First-principles data

An Ir-for-In substitution (IrIn) in bixbyite In$_2$O$_3$ (charge +3, spin 3/2, on the In site with 6 O at a mean 2.18 Å, about S6 symmetry, nucleus: In with 6 O at 2.11 to 2.27 Å, 3.88 Å from the atom with the most spin, mean of 6 alike) was studied in DD-PBE0 on HSE06 geometries (remark: the isotropic part lacks core polarization), where its isotropic ¹¹⁵In hyperfine coupling a equals -6.81 MHz and its axial ¹¹⁵In hyperfine coupling b (A∥ = a + 2b) equals 0.58 MHz.